Calculations on the (1 0 1) facet of La2Sc2Sn2O (I4/mmm) (terminated by a half layer of ScO over La) with r2SCAN yield an E_vac − EF of 2.5 eV.
Calculations on Mg-site Al in Mg2HgTe3 (Cc) (Wyckoff position 4a at (0, 0.08, 0), chemical potentials most favourable to the defect) with r2SCAN+rVV10 with HSE06 band edges yield a formation energy (EF = Eg/2) of 0.13 eV.